Simulation summary

Formula, Symmetry, Theory, Bulk modulus B0 [GPa]
Ca2VO4, Pbam, r2SCAN+U, 144
CeThSi4, I-4m2, r2SCAN, 93
Sr2Zn5Ga3, "P4mm, tetragonal", r2SCAN, 59
In2AlP3, "Cc, monoclinic", r2SCAN+rVV10, 77
La4Bi2O9, "P1, triclinic", r2SCAN, 57
ZrV15P64, "C2, monoclinic", r2SCAN, 83
Ta5GeSi2, I4/mcm, r2SCAN, 225
NdMg5Sb4, "P-3m1, trigonal", r2SCAN+rVV10, 50
BaY2O4, "Pnma, orthorhombic", r2SCAN, 125
Pd3As, Pnma, r2SCAN, 151
CuGe15Te8Se8, "P1, triclinic", r2SCAN, 28
La2O2Se, "P-3m1, trigonal", r2SCAN+D4, 100
PbTiO4, "I4_1md, tetragonal", r2SCAN+rVV10, 192
Y6In2O, "Fm-3m, cubic", PBEsol, 67
ZrNiSi2, Cmcm, PBEsol, 171
Ca3Hg, Pnma, r2SCAN, 25